crystal & system & functional & remark & result \\
\hline
gaseous ScF⁻ & anion of: scandium monofluoride & ωB97M-V//ωB97X-D3(BJ) & - & spin multiplicity of the ground state 2 \\
gaseous Ir(allyl)2⁻ & anion of: bis(allyl)iridium & ωB97M-V//ωB97X-D3(BJ) & - & spin multiplicity of the ground state 1 \\
gaseous AlOCl2⁺ & rearranged, cation of: dichlorooxoaluminium & ωB97M-V//ωB97X-D3(BJ) & - & spin multiplicity of the ground state 1 \\
gaseous TaHCl3⁻ & anion of: trichlorohydridotantalum & ωB97M-V//ωB97X-D3(BJ) & - & spin multiplicity of the ground state 3 \\
gaseous TaCl3⁻ & anion of: tantalum trichloride & ωB97M-V//ωB97X-D3(BJ) & a ground state's spin is unsure & spin multiplicity of the ground state 4 \\
gaseous RhI & - & ωB97M-V//PBE0-D3(BJ) & spin-orbit coupling is treated only roughly & ground-state spin multiplicity 3 \\
gaseous MoO(OH)⁺ & cation of: hydroxooxomolybdenum & ωB97M-V//ωB97X-D3(BJ) & - & spin multiplicity of the ground state 3 \\
gaseous Rh(allyl)⁻ & anion of: (allyl)rhodium & ωB97M-V//ωB97X-D3(BJ) & more diffuse functions might bind the anion more & spin multiplicity of the ground state 2 \\
gaseous SiF(OEt) & name: ethoxofluorosilicon & ωB97M-V//ωB97X-D3(BJ) & - & spin multiplicity of the ground state 1 \\
gaseous RuI2(CO)⁺ & cation of: carbonyldiiodoruthenium & ωB97M-V//ωB97X-D3(BJ) & a ground state's spin is unsure & spin multiplicity of the ground state 2 \\
gaseous RuHF3 & name: trifluorohydridoruthenium & ωB97M-V//ωB97X-D3(BJ) & a ground state's spin is unsure & spin multiplicity of the ground state 1 \\
gaseous PS2⁻ & anion of: phosphorus disulfide & ωB97M-V//ωB97X-D3(BJ) & - & spin multiplicity of the ground state 1 \\
gaseous Lu(OH) & name: hydroxolutetium & ωB97M-V//ωB97X-D3(BJ) & - & spin multiplicity of the ground state 1 \\
gaseous MoCpCl(CO)2 & name: dicarbonylchloro(cyclopentadienyl)molybdenum & ωB97M-V//ωB97X-D3(BJ) & a ground state's spin is unsure & spin multiplicity of the ground state 1 \\
gaseous PtO(CH3)2 & - & ωB97M-V//ωB97X-D3(BJ) & - & ground-state spin multiplicity 1 \\
gaseous PtI4 & name: platinum tetraiodide & ωB97M-V//ωB97X-D3(BJ) & - & spin multiplicity of the ground state 3 \\
gaseous WHF⁺ & cation of: fluorohydridotungsten & ωB97M-V//ωB97X-D3(BJ) & - & spin multiplicity of the ground state 4 \\
gaseous MoF2(OH) & name: difluoro(hydroxo)molybdenum & ωB97M-V//ωB97X-D3(BJ) & - & spin multiplicity of the ground state 4 \\
gaseous VOF2⁻ & anion of: difluorooxovanadium & ωB97M-V//ωB97X-D3(BJ) & - & spin multiplicity of the ground state 3 \\
gaseous MoBr(CO)⁻ & anion of: bromo(carbonyl)molybdenum & ωB97M-V//ωB97X-D3(BJ) & - & spin multiplicity of the ground state 5 \\
gaseous MoF2⁺ & cation of: molybdenum difluoride & ωB97M-V//ωB97X-D3(BJ) & - & spin multiplicity of the ground state 4 \\
gaseous Mo(cod)(CO)2⁻ & anion of: dicarbonyl(1,5-cyclooctadiene)molybdenum & ωB97M-V//ωB97X-D3(BJ) & - & spin multiplicity of the ground state 2 \\
gaseous Mo(SiH3O)(OH)Cl2 & - & ωB97M-V//ωB97X-D3(BJ) & - & ground-state spin multiplicity 3 \\
gaseous SnCl⁻ & anion of: tin monochloride & ωB97M-V//ωB97X-D3(BJ) & - & spin multiplicity of the ground state 3 \\
gaseous Ru(acac)3 & acac: acetylacetonato & ωB97M-V//PBE0-D3(BJ) & - & ground-state spin multiplicity 2 \\
gaseous HfCp2Me⁺ & cation of: bis(cyclopentadienyl)(methyl)hafnium & ωB97M-V//ωB97X-D3(BJ) & - & spin multiplicity of the ground state 1 \\
gaseous RuMe(CO)2⁻ & anion of: dicarbonyl(methyl)ruthenium & ωB97M-V//ωB97X-D3(BJ) & - & spin multiplicity of the ground state 1 \\
gaseous AlMe2⁻ & anion of: dimethylaluminium & ωB97M-V//ωB97X-D3(BJ) & - & spin multiplicity of the ground state 1 \\
gaseous Ru(C6H6)(cod) & cod: 1,5-cyclooctadiene & ωB97M-V//PBE0-D3(BJ) & - & ground-state spin multiplicity 1 \\
gaseous Ir(MeCp)2⁻ & anion of: bis(methylcyclopentadienyl)iridium & ωB97M-V//ωB97X-D3(BJ) & - & spin multiplicity of the ground state 1 \\
gaseous InMe(tBu)⁺ & cation of: (tert-butyl)(methyl)indium & ωB97M-V//ωB97X-D3(BJ) & - & spin multiplicity of the ground state 1 \\
gaseous ZrBr & - & ωB97M-V//PBE0-D3(BJ) & spin-orbit coupling is treated only roughly; a ground state's spin is unsure & ground-state spin multiplicity 4 \\